Within r2SCAN, tetragonal CuTl2CsF5 (space group P4/mbm) is found to have a ΔEf of -2.12 eV/atom.
Within PBE, NiNb3Se6 (space group P6322) is found to have a ΔEf of -0.79 eV/atom.